A S_Cl center (site 1 of 2) in Cl6MnNa2Pb (space group R3) (1 in 24) was studied in DFT-LDA, where its total magnetic moment per cell equals 19 μ_B and its largest single-site spin moment (m_max) equals 4.758 μ_B.
Within HSE06 hybrid DFT, CsFeO8S2 (space group P-3) (remark: not the ground state) is found to have a calculated HOMO-LUMO gap of 3.706 eV and a largest single-site spin moment (m_max) of 4.250 μ_B.
Within rMS-RPBEl, the (110) face of IrMnTaTi (space group F-43m) (8.7 Å film) (remark: doubtful: it includes the strain energy of another functional's geometry) is found to have a surface energy σ of 2.32 J/m2.
The (110) face of Rh4TiZr3 (space group P4/mmm) (11.0 Å film) was studied in TM (remark: doubtful: it includes the strain energy of another functional's geometry), where its surface energy σ equals 1.97 J/m2.
A (100)-oriented slab of GeNi3 (about 9 Å thick, with Pd for the outermost Ni) was studied in HISS, where its density of states N(E) averaged over approximately EF ± 0.2 eV equals 0.340 states/eV per atom.
Within r2SCAN0, HfS6Ti2 (space group C2/m) is found to have a calculated band gap of 1.80 eV.
Within WC, a Li_Cu center (site 3 of 3) in Cu9LaSr2 (space group C2/m) (1 in 27) (remark: doubtful: it includes the strain energy of another functional's geometry) is found to have an energy of substitution of 0.23 eV.
Within r2SCAN+D3(BJ), a sheet of GdTe3 (space group Cmcm) (1 layer) (remark: doubtful: it includes the strain energy of another functional's geometry) is found to have a ΔEf of -1.02 eV atom⁻¹.
Pd2Sn3 (space group P63/mmc) was studied in r2SCAN+SOC, where its density of states N(E) averaged over approximately EF ± 0.2 eV equals 0.312 states/eV per atom.
Within vdW-DF2, the (010) face of IKO3 (space group P21/m) (12.7 Å film) (remark: doubtful: it includes the strain energy of another functional's geometry) is found to have a surface energy σ of 0.34 J/m2.
Within r2SCAN meta-GGA, a (001)-oriented slab of Co6FeNi2 (about 10 Å thick (on the ordered crystal's own axes)) is found to have a density of states N(E) averaged over approximately EF ± 0.2 eV of 0.879 states/eV per atom, a spin polarization P close to the Fermi level of -69.17 % and a largest single-site spin moment (m_max) of 2.759 μ_B.
A sheet of La2GeI2 (space group P-3m1) (1 layer) was studied in r2SCAN+D3(BJ), where its ionization potential (IP) equals 5.07 eV.
Within r2SCAN meta-GGA, the (10-11) surface of Sr4S3 (space group R-3m) (3.6 Å film) is found to have a surface energy σ of 0.66 J/m2.
Within HSE06 hybrid DFT, Pt substituting for Pd in HfPd (space group Cmcm) (1 in 12) is found to have a density of states N(E) averaged over approximately EF ± 0.4 eV of 0.452 states/eV per atom.
Ti2TaGe2 (space group P4/mbm) was studied in DFT (PBEsol), where its compression modulus equals 166 GPa.
Within DFT (PBEsol), CCa2Fe2NP2 (space group Imma) is found to have a ΔEf of -0.71 eV atom⁻¹.
Within r2SCAN meta-GGA, a neutral Al vacancy in NbRh2Al (space group P4/mmm) (32-atom cell) is found to have an average outward breathing displacement of the defect's nearest neighbours of -0.014 Å and a max. displacement of host atoms of 0.056 Å.
Cu2SiSe3 (space group Cc) was studied in HSE06 hybrid DFT, where its ΔEf equals -0.43 eV atom⁻¹.
Fe3Ge2 (space group R-3m) was studied in vdW-DF-cx, where its calculated band gap equals 0.00 eV.
Within r2SCAN meta-GGA, Y7PbN8 (space group P4/mmm) (far pair) is found to have a d_min(Pb–Pb) of 4.886 Å.
Within r2SCAN+D4, the (0001) face of CdSb2 (space group P-3m1) (21.9 Å film) is found to have a density of states N(E) averaged over approximately EF ± 0.2 eV of 0.565 states/eV per atom.
Within MS-B86bl, C4NiSc3 (space group Immm) (remark: doubtful: it includes the strain energy of another functional's geometry) is found to have a ΔEf of -0.46 eV atom⁻¹.
Within r2SCAN meta-GGA, a neutral Si interstitial in SnSi5Ge6 (space group P2) (24-atom cell) is found to have a max. displacement of host atoms of 0.284 Å.
Within PET-OMat-S (machine-learned potential), Au4InSb2Sn (space group Fmmm) is found to have an average volume per atom of 23.9 Å3/atom.
Within PET-OMat-S (machine-learned potential), a V_P[0] center in AsP3 (space group R3) (36-atom cell, As-rich) is found to have a defect formation energy of 1.71 eV.
Within B3PW91, Cu2La2O2SSe (space group P4mm) is found to have a calculated band gap of 3.20 eV.
Within GAM, a Cu_Pd center in Ag3Hf2Pd (space group P4mm) (1 in 4) (remark: doubtful: it includes the strain energy of another functional's geometry) is found to have an energy of substitution of 1.16 eV.
A (0001)-oriented slab of CoRh2 (about 13 Å thick ({111} on the underlying cubic axes), with Ag for the outermost Rh) was studied in MS-PBEl, where its density of states N(E) averaged over approximately EF ± 0.2 eV equals 0.862 states/eV per atom, its spin polarization P close to the Fermi level equals -51.53 % and its largest single-site spin moment (m_max) equals 1.999 μ_B.
Within PBE0, a Co_Cu center (site 2 of 2) in Cu2NiO4Sn (space group P2/m) (12.5% Co) is found to have a calculated largest gap near EF of 1.806 eV, a calculated HOMO-LUMO gap of 1.806 eV, a total magnetic moment per cell of 10 μ_B and a largest single-site spin moment (m_max) of 2.003 μ_B.
The (110) face of AlCuPdZn (space group P4mm) (10.7 Å film) was studied in DFT-LDA, where its density of states N(E) averaged over approximately EF ± 0.2 eV equals 0.347 states/eV per atom.
A F_O center (4-fold site) in GdKNaO5Ta (space group P4/nmm) (1 in 20) was studied in r2SCAN meta-GGA, where its total magnetic moment per cell equals 27 μ_B and its largest single-site spin moment (m_max) equals 6.888 μ_B.
Within MACE-MPA-0 (machine-learned potential), Mn2O6Ti (space group P-31m) (remark: not the ground state) is found to have a compression modulus of 188 GPa.